Calculated properties

* rhombohedral CuGa2LaPt4 [R-3m, rhombohedral], Si substituting for Ga (SiGa), 1 out of 8: r²SCAN+SOC N(E) within ~0.4 eV of E_F 0.380 states/eV per atom
* monoclinic As2Be4PRb [C2/m, monoclinic]: PET-MAD-S 1.6 (machine-learned potential) average volume per atom 17.1 Å³ per atom
* rhombohedral Ba3MgSe8Y3 [R-3m, rhombohedral]: r²SCAN a-axis lattice constant 8.383 Å, c 22.39 Å
* Mn5Si3-type Si3Y5, Ir substituting for Si (IrSi), 1 out of 12: OFR2 N(E) within ~0.4 eV of E_F 0.661 states/eV per atom
* Sc4CoZnGa2 [R-3m]: r²SCAN+rVV10 N(E) within ~0.4 eV of E_F 0.446 states/eV per atom, spin polarisation in the vicinity of the Fermi level 1.69 %, largest single-site spin moment (m_max) 1.664 Bohr magnetons
* tetragonal Al2GaP2Sb [I-4m2, tetragonal], (100) surface plane, 8.0 Å thick film: r²SCAN surface formation energy 0.75 J/m^2
* rhombohedral Na2O6TeTi [R-3, rhombohedral], (11-20) surface plane, 8.1 Å thick film: r²SCAN conduction band minimum below the vacuum level 4.71 eV
* orthorhombic AlN6Sc4Y [Pmmm, orthorhombic], Pb substituting for Sc (PbSc) (site 1 of 2), 1 out of 8: LDA (remark: doubtful: it includes the strain energy of another functional's geometry) substitution energy 6.98 eV
* cubic BaHgKSb [F-43m, cubic], (110) surface plane, 5.8 Å thick film: PBEsol ionisation energy 2.94 eV
* hexagonal TaAs (tantalum arsenide) [P63/mmc, hexagonal], (11-20) surface plane, 10.0 Å thick film: PBEsol N(E) within ~0.2 eV of E_F 0.403 states/eV per atom
* Cu2TeCl6 [R-3]: r²SCAN+D3(BJ) calculated lowest direct bandgap 1.736 eV
* monoclinic BiSe3Sn [P21/m, monoclinic], (010) surface plane, 8.1 Å thick film: HSE06 ionisation energy 5.38 eV
* tetragonal GeK2MgSe4 [I-42m, tetragonal], (100) surface plane, 11.9 Å thick film: r²SCAN surface formation energy 0.26 J/m^2
* monoclinic Br6IK [C2/m, monoclinic], Ba substituting for K (BaK), 1 out of 4: PBEsol substitution energy -2.47 eV
* trigonal Ba5Cr5O14 [P-3m1, trigonal], Mo substituting for Cr (MoCr) (site 3 of 3), 1 out of 5: r²SCAN+rVV10 (remark: not the ground state; doubtful: the run may have ended in a false, metastable or unconverged electronic or spin state) total magnetization of the cell 12 Bohr magnetons
* tetragonal BiCa2F [P4/nmm, tetragonal], (001) surface plane, 8.8 Å thick film: HSE06+BSE E_b (lowest direct exciton) 0.410 eV